ωB97M-V//ωB97X-D3(BJ) predicts that the gas-phase dissociative electron attachment e⁻ + Zr(NEt2) → Zr + NEt2⁻ (remark: not checked against measurements; a ground state's spin is unsure; an atom's spin-orbit lowering may be too small) has an Eth (thermochemical, 0 K) of 2.71 eV.

transition-state theory on ωB97M-V//r2SCAN+rVV10 predicts that Mo(CO)6 adsorbed on a full inhibitor layer of trimethoxy(phenyl)silane (bound by SiPh(OMe)3 + H* → SiC8H11O2* + CH4O; 2.1 per nm²), less one molecule per cell, on amorphous SiO2 with 4.1 OH per nm² (1.45 nm² cell) (remark: not checked against measurements; one patch of a glass that a learned potential made; the reference layer relaxed to a lower form; the slab has a lower form; with estimated vibrations) has an Arrhenius parameter Ea of molecular desorption at 250 °C of 0.65 eV, a log10[k_des,mol (s⁻¹)] at 150 °C of 8.7, a log10[k_des,mol (s⁻¹)] at 250 °C of 10.2 and a log10[k_des,mol (s⁻¹)] at 350 °C of 11.2.

RPBE gives cubic InAs in No. 216 an a of 6.255 angstrom. In the lab, it shows a = 6.058 Å (cubic).

r2SCAN + T-matrix and Boltzmann transport gives interstitial H in diamond-cubic Ge in Fd-3m (charge -1, no free-carrier scattering) (remark: this method missed its lab check on dopants that give free carriers) a critical defect density nc for a 10% loss of lattice thermal conductivity (LTC) at 300 K of 2.3e+19 cm^-3 and a critical defect density nc for a 50% loss of lattice thermal conductivity (LTC) at 300 K of 4.2e+20 cm^-3.

r²SCAN predicts that H at the Σ13 (431)[-111] symmetric tilt grain boundary in bcc Mo (one solute atom per 1.01 nm²) (remark: only its sign was checked against measurements) has a Δ(2γ_int) per solute atom in the Rice-Wang model, solute at its most stable site on either fracture surface (negative = embrittling) of -0.72 eV and a work of separation with solute minus that without, per area (solute at the most stable site of either fracture surface) of -0.11 J/m2.

r²SCAN gives grain boundary diffusion of N along the Σ5 (210)[001] symmetric tilt grain boundary in fcc Rh (remark: this method missed its lab check) a ΔE_sub of N relative to the most stable N state there of 0.45 eV and an excess energy of N on an interstitial site over the most favorable N configuration there of 0.00 eV.

rev-vdW-DF2 predicts that the reaction Ru(Me-amd)2(CO)2* → Ru(Me-amd)(CO)2* + Me-amd* on Ru(0001) (Me-amd: N,N'-dimethylacetamidinate) (remark: this method missed its lab check; DFT didn't follow the whole path) has an Ea from the adsorbed reactant of 0.17 eV and an energy of the activated complex relative to the reactant in the gas phase of -3.46 eV.

r2SCAN ΔSCF on r2SCAN+rVV10 geometries predicts that a C atom (bonded to 2 H, N and C) of intact adsorbed BuNH2 on hydroxylated monoclinic HfO2(-111), with 2.3 terminal OH and 2.3 bridging OH per nm² (coverage 0.76 per nm²) (remark: not checked against measurements) has a core-level C 1s binding-energy shift (relative to C bonded to 2 H, N and C in gaseous BuNH2) of -0.22 eV, an initial-state part of the C 1s shift (relative to C bonded to 2 H, N and C in gaseous BuNH2) of 1.01 eV and a final-state (screening) part of the C 1s shift (relative to C bonded to 2 H, N and C in gaseous BuNH2) of -1.23 eV.

LC-ωPBE-D3(BJ)/SMD//B3LYP-D4 with no outer waters gives [Ni(H2PO4)(H2O)5]⁺(aq) + H2PO4⁻(aq) ⇌ [Ni(H2PO4)2(H2O)4](aq) + H2O (ligand, in any protonation state: phosphate) (remark: the same calculation in ωB97M-V/SMD missed its lab check; the method's mean absolute error on like measurements is 8.8 log units) a base-10 logarithm of the binding constant K at 25 °C of 6.6.

ωB97M-V//ωB97X-D3(BJ) predicts that gaseous MoCl4(OH) (name: tetrachloro(hydroxo)molybdenum) has a Mo 4d component of the MO hosting the attached electron after geometry relaxation of the anion of 65 %, a Cl 3p component of the MO hosting the attached electron after geometry relaxation of the anion of 32 % and an RMS radius of the excess-electron orbital in the relaxed anion of 1.7 angstrom.

r2SCAN+rVV10 predicts that the etch step (*Ge)(*GeF)(*Si)SiF + HF(g) → (*GeF)(*Si)SiF2 + *GeH (HF breaking the Si-Ge back bond) on fluorine-passivated Si0.5Ge0.5(100)-2×1 surface with a single F bonded to every dimer atom (Si site, nearest neighbors before the step: F 1.59 Å, Si 2.35 Å, Ge 2.39 Å, Ge 2.47 Å, bond broken: 2.39 Å, cell area: 1.22 nm²) (remark: its k-points omit Γ, so the gap may be too wide; one random arrangement of the alloy) has a slab HOMO energy vs. vacuum before the reaction step of -7.05 eV and a vacuum-aligned LUMO level of the starting slab of -5.64 eV.

PBEsol on HSE06 geometries predicts that the mean line of the regular Ga atoms inside the β-Ga2O3 in a stack of non-crystalline SiO2 on the (001) plane of beta-phase Ga2O3 (remark: one small model of the interface) has a standard deviation of per-atom Ga 2p shifts in the initial-state approximation of 0.24 eV.